Calculated properties

| Formula | Symmetry | Theory | Mixing enthalpy with respect to Cmmm Pd5In and Cmmm Pd5Cd [meV per atom] |
|---|---|---|---|
| Pd10CdIn | C2/m | HSEsol | -2.838 |